1. Fe2Ni3Cu [P4/mmm]: r2SCAN+rVV10 density of states within about 0.2 eV of the Fermi level 0.647 states/eV per atom, spin polarisation near the Fermi level -58.15 %, largest spin moment on one atom 2.969 μB
2. triclinic MnBiNbO5 [P1], cadmium on the bismuth site (CdBi), 1 of 4 replaced: r2SCAN+rVV10 net spin moment of the cell 1 μB, largest spin moment on one atom 4.288 μB
3. CdZn3Se2Te2 [Cm], (010) surface, 10.5 Å film: DFT (PBEsol) ionization potential 5.43 eV
4. CsCl-type RhIn [Pm-3m], Al substituting for In, 1 in 16: DFT (r2SCAN) density of states within about 0.4 eV of the Fermi level 0.483 states/eV per atom
5. orthorhombic RbHg2F5 [Immm], copper on the mercury site (CuHg), 1 of 10 replaced: revM11 calculated widest gap near the Fermi level 8.848 eV, calculated gap between filled and empty levels 8.848 eV, net spin moment of the cell 1 μB, largest spin moment on one atom 0.829 μB
6. cubic KNa2Sb(110) slab [Fm-3m], 13.6 Å thin film: vdW-DF-cx electron affinity 2.23 eV [experimental value: KNa2Sb (cubic, Fm-3m): electron affinity 1 eV (p-type photocathode)]
7. tetragonal CaZn3Ta4N4O8 [P-42m]: DFT (PBEsol) (remark: doubtful: the gap is so narrow that the bands may be inverted) hole mass (harmonic mean over directions) 0.380 m_e
8. tetragonal MnAl(101) slab [P4/mmm], 6.4 Å thin film: PBEsol+SOC density of states within about 0.2 eV of the Fermi level 0.763 states/eV per atom, largest spin moment on one atom 2.748 μB, largest orbital moment on one atom, in size 0.017 μB
9. orthorhombic In3P2Sb(110) slab [Cmc2_1], 12.7 Å thin film: PET-OMAD-S (machine-learned potential) surface energy 0.48 J/m2
10. orthorhombic Te2SeO7 [Pmn2_1], isolated sheet, 2 layers thick: HSE06+D3(BJ) electron affinity 4.58 eV
11. orthorhombic La2NiS(001) slab [Cmcm], 4.1 Å thin film: HISS (remark: doubtful: it includes the strain energy of another functional's geometry) surface energy 1.00 J/m2
12. rhombohedral Li4SrBi2(11-20) slab [R-3m], 9.5 Å thin film: r2SCAN+rVV10 ionization potential 3.90 eV